Simulation summary

polar o-Hf0.25Zr0.75O2 with 6.25% of the cations replaced by Gd and 1.56% of the O sites left vacant as compensation (zero external stress, one Zr23Hf7Gd2O63 SQS supercell, one domain, index 1 for the long axis and 3 for the polar axis, pointing along P relative to fluorite) was studied in DFT-PBEsol (remark: not checked against measurements), where its d33 equals -2.6 pm/V, its d31 equals -1.5 pm/V, its d32 equals -3.1 pm/V, its d15 equals -2.6 pm/V, its d24 equals 9.1 pm/V and its effective piezoelectric coefficient d33,f of a clamped film along c equals -4.11 pm/V.

polar orthorhombic (Pca21) Hf0.5Zr0.5O2 with Ho on 18.8% of the cation sites and compensating vacancies on 4.69% of the O sites (stress-free, one quasi-random Hf13Zr13Ho6O61 cell, single domain, axis 1 the long one and 3 along the polarization as counted from fluorite) was studied in DFT-HSE06 (remark: not checked against measurements; the polar phase is strongly distorted; a more distorted form of the stress-free polar phase is lower; functionals disagree widely), where its d33 equals -0.2 pm/V and its effective piezoelectric coefficient d33,f of a clamped film along c equals -0.42 pm/V.

Within DFT-r2SCAN, polar orthorhombic (Pca21) ZrO2 with Sc on 6.25% of the cation sites and W on 3.12% of the cation sites (zero external stress, one Zr29Sc2WO64 SQS supercell, one domain, index 1 for the long axis and 3 for the polar axis, pointing along P relative to fluorite) (remark: not checked against measurements) is found to have a d33 of -2.2 pm/V, a d31 of -6.2 pm/V, a d32 of -2.9 pm/V, a d15 of -5.0 pm/V, a d24 of 8.2 pm/V and an effective piezoelectric coefficient d33,f of a clamped film along c of -4.64 pm/V.

polar orthorhombic (Pca21) ZrO2 with Ga on 9.38% of the cation sites and V on 9.38% of the cation sites (zero external stress, one Zr26Ga3V3O64 SQS supercell, one domain, index 1 for the long axis and 3 for the polar axis, pointing along P relative to fluorite) was studied in DFT-r2SCAN (remark: not checked against measurements; the polar phase is strongly distorted), where its d33 equals 1.0 pm/V, its d31 equals -24.6 pm/V, its d32 equals 0.5 pm/V, its d15 equals -34.6 pm/V, its d24 equals 10.5 pm/V and its effective piezoelectric coefficient d33,f of a clamped film along c equals -3.49 pm/V.

Within DFT-HSE06, polar orthorhombic (Pca21) HfO2 with La on 3.12% of the cation sites and H on 1.56% of the anion sites (stress-free, one quasi-random Hf31LaO63H cell, single domain, axis 1 the long one and 3 along the polarization as counted from fluorite) (remark: not checked against measurements) is found to have a d33 of -1.8 pm/V, a d31 of -4.2 pm/V, a d32 of -1.4 pm/V, a d15 of -3.8 pm/V, a d24 of 5.1 pm/V and an effective piezoelectric coefficient d33,f of a clamped film along c of -3.29 pm/V.

wurtzite GaN with Cr on 4.17% of the cation sites (stress-free, one quasi-random Ga46Cr2N48 cell, single domain) was studied in DFT-r2SCAN (remark: the same calculation in r2SCAN+rVV10 missed its lab check; the gap is narrow, which makes responses unsure; uncertain, as one strain is very soft), where its d33 equals 2.8 pm/V, its d31 equals -1.4 pm/V and its d15 equals -2.4 pm/V.